Calculated properties

1. bixbyite indium sesquioxide in #206, In monovacancy, charge -2, spin 1/2, on the In site with 6 O at a mean 2.19 Å, about C1 symmetry, nucleus: In with 6 O at 2.15 to 2.20 Å, 2.2 Å from the atom with the most spin: r2SCAN on HSE06 geometries (remark: this charge is never the stable one) CQ(¹¹⁵In) 160 MHz, integrated spin magnetization in the atom's Voronoi volume -0.006 electrons
2. InGaZnO4 in P2/m, W on In's site next to a vacancy of In, Ga and Zn ordered in rows, charge +1, spin 1/2, on the In site with 6 O at a mean 2.19 Å and the In site with 6 O at a mean 2.19 Å, about C1 symmetry, nucleus: In with 6 O at 2.13 to 2.24 Å, 5.06 Å from the atom with the most spin: r2SCAN on HSE06 geometries CQ(¹¹⁵In) 152 MHz, integrated spin magnetization in the atom's Voronoi volume 0.000 electrons